Formula & Case & Functional & Remark & log₁₀ reaction probability per collision (100 °C, high-pressure limit) & log₁₀ reaction probability per collision (200 °C, high-pressure limit) & log₁₀ reaction probability per collision (300 °C, high-pressure limit) & log₁₀ reaction probability per collision (400 °C, high-pressure limit) \\
\hline
gas-phase ligand exchange MoO2(acac)2 + SiH(CH3)3 → MoH(O)2(acac) + Si(CH3)3(OC(CH3)(CHC(CH3)(O))) & acac: acetylacetonate & transition-state theory with Eckart tunneling on ωB97M-V//ωB97X-D3(BJ) & not checked against measurements; part of the path wasn't followed, so the barrier may be higher & -24.6 & -20.8 & -18.3 & -16.5 \\
gas-phase addition Mo((CH3)3CN)2Cl2 + CH3OH → Mo((CH3)3CNH)((CH3)3CN)(CH3O)Cl2 & - & transition-state theory with Eckart tunneling on ωB97M-V//ωB97X-D3(BJ) & not checked against measurements; may be far slower at low pressure & -11.1 & -10.2 & -9.4 & -8.9 \\
the gas-phase ligand exchange WH(CH3)5 + AlH3 → WH2(CH3)4 + AlH2(CH3) & - & transition-state theory with Eckart tunneling on ωB97M-V//ωB97X-D3(BJ) & not checked against measurements; in ωB97M-V at 300 °C it's limited by collisions, so only an upper bound; overstated, as the saddle lies below the reactants; the pair may be trapped as a complex & 0.0 & 0.0 & 0.0 & 0.0 \\
the gas-phase ligand exchange Ir(acac)(cod) + BCl3 → Ir(cod)Cl + BCl2OC(CH3)(CHC(CH3)(O)) & acac: acetylacetonate, cod: 1,5-cyclooctadiene & transition-state theory with Eckart tunneling on ωB97M-V//ωB97X-D3(BJ) & not checked against measurements; overstated, as the saddle lies below the reactants & -5.1 & -5.3 & -5.4 & -5.5 \\
gas-phase proton-transfer reaction SnH3(CH3) + H2 → SnH4 + CH4 & - & transition-state theory with Eckart tunneling on ωB97M-V//ωB97X-D3(BJ) & this method missed its lab check on rates & -40.9 & -34.2 & -29.0 & -25.2 \\
the gas-phase protolysis SiH2I2 + CH3C(O)OH → SiH2IOC(CH3)(O) + HI & - & transition-state theory with Eckart tunneling on ωB97M-V//ωB97X-D3(BJ) & this method missed its lab check on rates & -12.4 & -11.0 & -10.1 & -9.4 \\
gas-phase abstraction pathway from HfF4 + GeH3 to HfF3 + GeH3F & - & transition-state theory with Eckart tunneling on ωB97M-V//ωB97X-D3(BJ) & not checked against measurements; strong spin-orbit coupling is left out & -17.8 & -14.2 & -12.2 & -10.9 \\
gas-phase silyl group transfer between InCl3 and Si2Cl6 producing In(SiCl3)Cl2 and SiCl4 & - & transition-state theory with Eckart tunneling on ωB97M-V//ωB97X-D3(BJ) & not checked against measurements & -24.8 & -20.9 & -18.3 & -16.4 \\